Na2MgIrO4 (space group P2/m) / DFT (r2SCAN) / percentage of solar radiation absorbed by an opaque slab: 84 % / daylight transmittance of a 10 nm film: 85 % / hyperbolic spectral bandwidth Δ(ħω): 0.47 eV / mean ε2 over 800–2500 nm (interband only, no Drude term): 0.97
MoGeAs (space group C2/m) / DFT (r2SCAN) / percentage of solar radiation absorbed by an opaque slab: 52 % / daylight transmittance of a 10 nm film: 22 % / hyperbolic spectral bandwidth Δ(ħω): 0.00 eV / mean ε2 over 800–2500 nm (interband only, no Drude term): 18
Sr2CuAuP2 (space group P-6m2) / DFT (r2SCAN) / percentage of solar radiation absorbed by an opaque slab: 63 % / daylight transmittance of a 10 nm film: 26 % / hyperbolic spectral bandwidth Δ(ħω): 0.00 eV / mean ε2 over 800–2500 nm (interband only, no Drude term): 3.3
NaPd6InO8 (space group Pm-3) / DFT (r2SCAN) / percentage of solar radiation absorbed by an opaque slab: 63 % / daylight transmittance of a 10 nm film: 40 % / mean ε2 over 800–2500 nm (interband only, no Drude term): 8.8
Eu$_{2}$Si (space group Pnma) / DFT (r2SCAN) / percentage of solar radiation absorbed by an opaque slab: 57 % / daylight transmittance of a 10 nm film: 28 % / hyperbolic spectral bandwidth Δ(ħω): 0.00 eV / mean ε2 over 800–2500 nm (interband only, no Drude term): 17
ordered Hg$_{0.5}$Zn$_{0.5}$F$_{3}$ (space group P$\bar{1}$) / DFT (r2SCAN) / percentage of solar radiation absorbed by an opaque slab: 72 % / daylight transmittance of a 10 nm film: 67 % / hyperbolic spectral bandwidth Δ(ħω): 0.00 eV / mean ε2 over 800–2500 nm (interband only, no Drude term): 9.7
Ca2Sc2Si2O (space group I4/mmm) / DFT (r2SCAN) / percentage of solar radiation absorbed by an opaque slab: 59 % / daylight transmittance of a 10 nm film: 37 % / hyperbolic spectral bandwidth Δ(ħω): 0.00 eV / mean ε2 over 800–2500 nm (interband only, no Drude term): 13
dicobalt phosphide (space group Pnma) / DFT (r2SCAN) / percentage of solar radiation absorbed by an opaque slab: 47 % / daylight transmittance of a 10 nm film: 20 % / mean ε2 over 800–2500 nm (interband only, no Drude term): 33
calcium subnitride (space group Fd$\bar{3}$m) / DFT (r2SCAN) / percentage of solar radiation absorbed by an opaque slab: 65 % / daylight transmittance of a 10 nm film: 69 % / mean ε2 over 800–2500 nm (interband only, no Drude term): 13
Ca$_{5}$Si$_{3}$ (space group I4/mcm) / DFT (r2SCAN) / percentage of solar radiation absorbed by an opaque slab: 57 % / daylight transmittance of a 10 nm film: 22 % / hyperbolic spectral bandwidth Δ(ħω): 0.00 eV / mean ε2 over 800–2500 nm (interband only, no Drude term): 6.2
CrSb2 (space group Pnnm) / DFT (r2SCAN) / percentage of solar radiation absorbed by an opaque slab: 47 % / daylight transmittance of a 10 nm film: 18 % / hyperbolic spectral bandwidth Δ(ħω): 0.00 eV / mean ε2 over 800–2500 nm (interband only, no Drude term): 21
Pb2SbAt (space group R-3m) / r²SCAN+rVV10 / percentage of solar radiation absorbed by an opaque slab: 42 % / daylight transmittance of a 10 nm film: 11 % / hyperbolic spectral bandwidth Δ(ħω): 0.00 eV / mean ε2 over 800–2500 nm (interband only, no Drude term): 9.8